DFT results

According to r2SCAN, interstitial B at the Σ5 (210)[001] symmetric tilt grain boundary in fcc Cu (one B atom per 0.14 nm² of boundary, pulled along its normal at 0 K with the lateral lattice held, 30-site bicrystal 3.6 Å across at its narrowest with boundaries 12 Å apart) has a mean in-plane stress at the peak normal stress, tension positive of 17.2 GPa and a shear stress on the boundary plane at the peak normal stress of 0.0 GPa.